Crystal & Space group & Case & Method & Remark & Electron affinity (EA) [eV] \\
\hline
AcHO2 & P21 & (100) surface, 4.2 Å film & DFT-r2SCAN & - & 1.2 \\
2H-VSe2 & P63/mmc & sheet, 3 layers & HSE06+D3(BJ) & doubtful & 5.4 \\
Lu2Ge2O7 & C2/m & (110) surface, 10.7 Å film & r2SCAN+D3(BJ) & - & 2.9 \\
Na2BaSiSe4 & I-42m & (100) surface, film 3.7 angstroms in thickness & AM05 & - & 2.9 \\
Cd4HgS4Se & Cm & (010) surface, film 6.2 angstroms in thickness & DFT-PBEsol & - & 4.2 \\
Nb2Mo3S7Se3 & Cm & 2D slab, 1 ML & SOGGA & doubtful & 5.7 \\
CuZrF6 & C2/m & (001) surface, film 12.4 angstroms in thickness & mBEEF & - & 7.4 \\
Cd2OS & Cm & (010) surface, film 9.7 angstroms in thickness & HISS & - & 4.2 \\
BeZnS2 & Pna2_1 & (100) surface, film 15.5 angstroms in thickness & DFT-HSE06 & - & 2.5 \\
ScPS4 & - & Pb substituting for Sc in a sheet, 1 in 6 & HSEsol & - & 6.2 \\
Ag2SiAs2 & I-42d & (110) surface, film 14.4 angstroms in thickness & r2SCAN+D3(BJ)-ATM & - & 4.0 \\
ZnTiF6 & R-3 & (11-20) surface, film 13.3 angstroms in thickness & DFT-PBEsol & - & 6.4 \\